Calculated properties

According to B3LYP, Li2MgPbSe3S (P1) has a theoretical smallest direct gap of 2.140 eV.

As measured, ZnS (β, F-43m) has a band gap of 3.54 eV (300 K). At the AM05 level, 10H-ZnS (P6_3mc) shows a theoretical smallest direct gap of 2.148 eV.

According to GLLB-SC, Ge5Si (P3m1) (+0.8% uniaxial strain along [0001]) has a theoretical smallest direct gap of 0.586 eV.

At the PBEsol level, ZrSiGe2O8 (Immm) (at 5 GPa) shows a theoretical smallest direct gap of 2.466 eV.